First-principles data

crystal & symmetry & method & remark & energy of formation [eV/atom] \\
\hline
CsLiZrBr4Cl2 & #5 & rev-vdW-DF2 & - & -1.91 \\
BaCaZnAs2 & #36 & PBEsol & - & -1.01 \\
SrAlSn & P-6m2 & HSE06 & - & -0.45 \\
Rb2AcYTe4 & P2/m & r2SCAN & - & -1.71 \\
Cd3HgZn3Te7 & #160 & PET-MAD-S 1.6 (machine-learned potential) & - & -0.51 \\
RbAgPtF6 & P312 & r2SCAN+D3(BJ)-ATM & doubtful: it includes the strain energy of another functional's geometry & -1.89 \\
Ag2MgGeS2Se2 & #42 & r2SCAN & - & -0.59 \\
LiCd2GaS4 & #121 & PET-OMat-S (machine-learned potential) & - & -0.84 \\
Pd5SbGe & P4/mmm & SCAN & doubtful: it includes the strain energy of another functional's geometry & -0.49 \\
VMoSb4 & #8 & LDA & doubtful: it includes the strain energy of another functional's geometry & -0.09 \\
CaB2SnO6 & #167 & PBEsol & - & -2.48 \\
TiW5Al2C4 & #156 & mBEEF & doubtful: it includes the strain energy of another functional's geometry & 0.02 \\